Computed values

## Rh3Zr (space group R-3m, No. 166)
PET-OMat-S (machine-learned potential) results
highest zone-centre vibration of the computed cell: 211.6 cm⁻¹